With DFT (LDA), we obtain for AgCu2Sn in P-6m2, hexagonal (+1.6% (0001) biaxial strain, out-of-plane dimension fixed) a calculated energy band gap of 0.00 eV.
With DFT (PBEsol), we obtain for Ca2TiSnO6 in P4mm (remark: doubtful: the cell is unstable against strain in DFT) an elastic constant C11 of 270.4 GPa, an elastic constant C12 of 89.53 GPa, an elastic constant C13 of 104.9 GPa, an elastic constant C33 of 112.0 GPa and an elastic constant C44 of -24.84 GPa.